First-principles data

formula; space group; case; theory; remark; result
NiAl (CsCl prototype), Σ5 (310)[001] symmetric tilt GB, Mo on Ni site; -; area per solute atom of 0.78 nm²; RPBE; not checked against measurements; free-surface minus interface segregation energy per solute atom (Rice-Wang, negative = embrittling), with the solute at its as-cleaved surface site 1.09 eV
bare W(110); -; "bis(ethylcyclopentadienyl)ruthenium adsorbed on a full inhibitor layer of butanethiol (bound by BuSH → C4H9* + S* + ½ H2; 2.7 per nm²), less one molecule per cell,, 1.48 nm² cell, gas at 10 Pa"; transition-state theory on rev-vdW-DF2//r2SCAN+rVV10; "not checked against measurements; with estimated vibrations"; log₁₀ of the equilibrium fractional surface coverage of the undissociated molecule at 250 °C, reactions excluded 0.0
CuAu-ordered GaAlAs2; P-4m2; interstitial N, an ordered alloy; hybrid DFT (HSE06); "a lower state may be missing; a charge may not be stable; this method missed its lab check"; maximum stable charge state, q_max 1 e
non-crystalline In–Ga–Zn oxide with [In]:[Ga]:[Zn] = 1:1:2; -; "O vacancy (charge +1; the missing O was bonded to 2 Ga and 1 Zn; nearest metals Ga at 1.6 Å, Ga at 2.0 Å, Zn at 2.3 Å, Zn at 3.5 Å and Ga at 3.6 Å)"; LAK on r2SCAN geometries; "not checked against measurements; a learned potential made the glass; this form is never the stable one in HSE06"; "standard deviation of the full EPR spectrum due to In, Ga and H hyperfine splittings 73.9 mT; standard deviation of the full EPR spectrum due to In, Ga and H hyperfine splittings excluding the largest-contributing nucleus 7.6 mT; spin delocalization (participation ratio, fraction of the ~160-atom cell) 0.047"
oxygen vacancy in amorphous In–Ga–Zn–O (In:Ga:Zn = 10:1:1); -; -; DD-PBE0; "a learned potential made the glass; not checked against measurements"; standard deviation over sites of the lowest single-hop vacancy migration barrier, charge +2 0.26 eV
single Cl-for-O substitution in an amorphous oxide with cation composition In:Ga:Zn = 1:3:6; -; on a threefold-coordinated O site with Ga (1.82, 1.83 Å) and Zn (1.98 Å) neighbors in the pristine host; HSE06 (relaxed in HSE06); "a learned potential made the glass; not checked against measurements; one site in one model"; "incorporation energy of ½Cl2 into the O vacancy (initial charge 0, final charge +1, Fermi energy at the CBM, negative if exothermic) -0.52 eV; incorporation energy of ½Cl2 into the O vacancy (initial charge +2, final charge +1, Fermi energy at the CBM, negative if exothermic) -1.95 eV"
gas-phase reaction TiCl3(OEt) → TiHCl3 + MeCHO; -; -; CCSD(T)//PBE0-D3(BJ); not checked against measurements; ΔH_rxn at 298 K 258.8 kJ/mol
CH3CH(CH3)CHC(CH3)CH3 adsorbed on the Ru(10-15) surface; -; -; rev-vdW-DF2; this method missed its lab check on binding energies; "harmonic Gibbs free energy of adsorption at 10 Pa and 200 °C -0.58 eV; harmonic Gibbs free energy of adsorption at 10 Pa and 300 °C -0.27 eV; harmonic Gibbs free energy of adsorption at 10 Pa and 400 °C 0.02 eV"
the gas-phase dissociative electron attachment e⁻ + WCl3Br → WCl2Br + Cl⁻; -; -; ωB97M-V//ωB97X-D3(BJ); not checked against measurements; thermodynamic threshold energy at 0 K 0.23 eV
Si2CN4; Aea2, #41; Ge dopant on a C site; r2SCAN with HSE06 band edges; -; "ZPL (e⁻ capture at q = 0) 2.98 eV; structural relaxation energy after a defect of charge 0 captures an electron 1.63 eV; mean phonon energy ħω for electron capture at q = 0 66 meV; Huang–Rhys factor (lower bound) for electron capture in the 0 charge state 24.9; classical activation energy for non-radiative electron capture by a centre of charge 0 0.28 eV; free-to-bound emission linewidth at 300 K (electron capture in charge state 0) 0.83 eV"
bare Mo(110); -; "reaction SiMe(NMe2)3 → C7H20N3Si* + H* (by C-H scission; SiMe(NMe2)3 = tris(dimethylamino)(methyl)silane), 1.12 nm² cell, gas at 10 Pa"; transition-state theory on r2SCAN+rVV10; "this method missed its lab check on sticking probabilities; assumes that the H is carried off; with estimated vibrations"; "log10 of net reaction events per site per second at 150 °C, disregarding competing reactions 4.3; log10 of net reaction events per site per second at 250 °C, disregarding competing reactions 4.2; log10 of net reaction events per site per second at 350 °C, disregarding competing reactions 4.2; log10 of net reaction events per site per second at 450 °C, disregarding competing reactions 4.1"
gas-phase reaction GaI3 + HF → GaFI2 + HI; -; -; transition-state theory on ωB97M(2)//PBE0-D3(BJ); "not checked against measurements; the saddle lies below the separated products; the barrier from the reactants' complex may be much higher"; "decadic logarithm of the rate per molecule (s⁻¹) at T = 200 °C with 100 Pa of the co-reactant -1.1; decadic logarithm of the rate per molecule (s⁻¹) at T = 300 °C with 100 Pa of the co-reactant -0.3; decadic logarithm of the rate per molecule (s⁻¹) at T = 400 °C with 100 Pa of the co-reactant 0.2"
amorphous In-Ga-Zn oxide (In:Ga:Zn = 4:2:3); -; "In atom (with a share of the trapped electrons; neighbours O at 2.13, 2.13 and 2.26 Å; nearest metal In at 2.81 Å; 1.49 Å from the defect) at an O vacancy (charge 0; the missing O was bonded to 3 In; nearest metals In at 1.5 Å, In at 2.1 Å, In at 2.5 Å, Zn at 2.8 Å and Zn at 3.3 Å)"; LAK on r2SCAN geometries; "such values missed their lab check, which had only other elements; a learned potential made the glass"; "¹¹⁵In NMR quadrupolar coupling parameter C_Q 273 MHz; electric field gradient asymmetry parameter 0.35"
magnesium cluster (n = 5) on a graphene support; -; most stable of the structures adsorbed flat; r2SCAN+rVV10; -; "minimum Mg-Mg interatomic distance in the cluster 3.00 Å; minimum distance to surface C atoms 2.86 Å; net Hirshfeld spin moment of the cluster 0.7 Bohr magnetons; cluster/support interaction energy with the isolated cluster kept at its adsorbed geometry (positive for attraction) 1.10 eV"
Ce-doped polar orthorhombic ZrO2 (Pca2₁) with Ce on 6.25% of cation sites; -; uniform switching through the tetragonal structure, (001) film, ε_biax = 0%, one quasirandom Zr30Ce2O64 cell; r2SCAN+rVV10; -; "mean anion–cation relative displacement 0.556 Å; path-averaged Z* per anion -1.96 e"
aqueous equilibrium [Bi(NH3)3(H2O)3]³⁺ + NH3 + H2O ⇌ [Bi(NH3)4(H2O)4]³⁺; -; -; ωB97M-V/SMD//B3LYP-D4 with 12 explicit outer waters; "this method missed its lab check; the method's mean absolute error on like measurements is 1.8 log units"; "decadic logarithm of the complexation constant at 25 °C 6.1; standard-state reaction Gibbs free energy (25 °C) -34.8 kJ/mol"